DFT results

HSE06 run on monoclinic zirconium(IV) oxide, Pt-on-Zr substitution, q = +2, S = 1, approximate C1 symmetry (remark: a lower, rearranged state exists) finished: spin population summed over all O atoms = 1.48 electrons, spin population summed over all Pt atoms = 0.54 electrons, spin population summed over all Zr atoms = -0.02 electrons